First-principles data

InGaZnO4 quenched into the amorphous state at 3 K ps⁻¹, O atom (bonded to 2 In and 1 Ga at 1.80 to 2.31 Å), sample 1, generated by quenching, no defect introduced
functional: r2SCAN meta-GGA
remark: such values missed their lab check; a learned potential made the glass
¹⁷O C_Q: 3.61 MHz
electric-field-gradient (EFG) asymmetry η: 0.44